According to HSEsol, gallium aluminum antimonide (GaAlSb₂) [P4̄m2] has a static relative permittivity of 13. At the r²SCAN+rVV10 level, a (101̄1)-oriented surface of zinc scandium gallium oxide (ZnScGaO₄) [R3m] shows a surface energy per unit area of 1.4 J/m^2. According to r²SCAN, harmonic, hafnium zirconium nitride (Hf₂ZrN₄) [Cmcm] has a frequency of the lowest-lying optic mode at the Brillouin-zone centre (r²SCAN, imaginary taken as negative) of 47 cm⁻¹, a highest zone-centre mode frequency from r²SCAN, neglecting LO–TO splitting of 718 cm⁻¹, a r2SCAN frequency of the softest cell-doubling mode (imaginary shown as negative) of 36 cm⁻¹, a largest imaginary phonon frequency (r2SCAN, given as negative, 0 if none) of 0 cm⁻¹, a maximum phonon energy ħω_max (r²SCAN) of 736 cm⁻¹ and a centre of gravity of the r²SCAN vibrational density of states of 362 cm⁻¹. According to r2SCAN, chromium vanadium sulfide (CrV₂S₄) [C2/m] has a bulk modulus B0 of 84 GPa. At the r²SCAN+U level, SrFe(PO4)F2 [P21/c] shows a total magnetic moment per atom of 0.0 μB per atom. According to AMSET without the carriers' screening of phonons (r²SCAN's bands fitted to HSE06's, with spin-orbit coupling), Zn8TeSe7 [F-43m] has an electron mobility at 600 K (AMSET) of 154 cm² V⁻¹ s⁻¹, a (S²σ)_max (n-type, T = 600 K, AMSET) of 4.4 μW/(cm K²), a S (AMSET, ne = 10¹⁹ cm⁻³, T = 600 K) of -155 μV/K, a peak n-type ZT at 600 K with an assumed lattice thermal conductivity of 0.22, a μe (AMSET, 600 K, second-best axis) of 154 cm² V⁻¹ s⁻¹ and an electron POP scattering rate at 600 K (undoped crystal) of 74.1 per ps. At the HSE06 level, MgC2O4 [P21/c] shows a calculated bandgap of 5.3 eV. According to r²SCAN+U, silver gallium chromium oxide (Ag₂GaCrO₄) [P2/m] has a phonon mean free path at 50% cumulative lattice thermal conductivity at room temperature (BTE, r2SCAN+U) of 68.5 nm and a relative weight of four-phonon processes in the scattering of heat-conducting phonons at room temperature (r2SCAN+U Boltzmann transport) of 16.0 %.